First-principles data

Task: estimate the r²SCAN result for a H interstitial in ScMg5 (Cmmm).
Answer: binding energy for single-H insertion 0.49 eV, relaxation volume of one H interstitial 0.2 Å³ and change in total magnetic moment of the cell on adding one H atom 0.00 μB

Task: estimate the BEEF-vdW result for a H interstitial in Pd14AgSb (P4/mmm) (remark: in a cell of 16 atoms).
Answer: binding energy for single-H insertion -0.05 eV and relaxation volume of one H interstitial 4.0 Å³